First-principles data

Formula & Symmetry & System & Theory & Remark & Result \\
\hline
rhombohedral MgSnTe2 & R-3m, no. 166 & external pressure of 2 GPa & HISS & - & density of states within about 0.2 eV of the Fermi level 0.012 states/eV per atom \\
tetragonal LaPdGeN & P4/nmm, no. 129 & - & r2SCAN & - & density of states within about 0.2 eV of the Fermi level 0.395 states/eV per atom \\
trigonal CuGeBi & P3m1, no. 156 & - & PBEsol & - & density of states within about 0.2 eV of the Fermi level 0.363 states/eV per atom; mean Fermi velocity 9.538 10⁵ m/s \\
tetragonal Fe2CuAl3 & P4/mmm, no. 123 & uniaxial strain ε = -1.5% along [110] & WC & - & density of states within about 0.2 eV of the Fermi level 0.828 states/eV per atom; spin polarisation near the Fermi level -19.28 %; largest spin moment on one atom 0.157 μB \\
cubic VRuAuZn & F-43m, no. 216 & - & PBEsol & - & density of states within about 0.2 eV of the Fermi level 1.129 states/eV per atom; mean Fermi velocity 2.340 10⁵ m/s; spin polarisation near the Fermi level 36.61 %; largest spin moment on one atom 1.156 μB \\
Y3ZnCu2 & P4/mmm & - & LDA (VWN) & - & density of states within about 0.2 eV of the Fermi level 0.726 states/eV per atom \\
tetragonal Cu2STe & P-4m2, no. 115 & (100) plane strained biaxially by +2.4% & SCAN & - & density of states within about 0.2 eV of the Fermi level 0.632 states/eV per atom; mean Fermi velocity 4.609 10⁵ m/s \\
HfZr4Cu & P4/mmm & on the lattice of HfZr4Ag & v2-sregTM & - & density of states within about 0.2 eV of the Fermi level 1.202 states/eV per atom \\
orthorhombic Ti3Ta3Si4 & Amm2, no. 38 & - & PBEsol & - & density of states within about 0.2 eV of the Fermi level 0.336 states/eV per atom; shear modulus (Hill average) 121.5 GPa; Young's modulus (Hill average) 300.4 GPa; Poisson's ratio (Hill average) 0.236; longitudinal speed of sound in a polycrystal 6.319 km/s; transverse speed of sound in a polycrystal 3.716 km/s \\
orthorhombic VFeRhPt & Pmmm, no. 47 & uniaxial strain ε = +1% along [001] & PBEsol+SOC & doubtful & density of states within about 0.2 eV of the Fermi level 0.578 states/eV per atom; largest spin moment on one atom 2.615 μB; largest orbital moment on one atom, in size 0.057 μB \\
cubic TiNi2In & Fm-3m, no. 225 & - & r2SCAN & - & density of states within about 0.2 eV of the Fermi level 0.829 states/eV per atom; mean Fermi velocity 2.963 10⁵ m/s \\
hexagonal Ti2Te & P63/mmc, no. 194 & in the Pt2Te lattice & r2SCAN & - & density of states within about 0.2 eV of the Fermi level 0.798 states/eV per atom; spin polarisation near the Fermi level -48.98 %; largest spin moment on one atom 0.871 μB \\